Computed values

an isolated pair of neutral Be and Cd atoms (lowest electronic state found, spin-unrestricted) was studied in scalar-relativistic Hartree-Fock (remark: unlike r2SCAN's), where its net number of unpaired spins (0.7 Å apart) equals 4.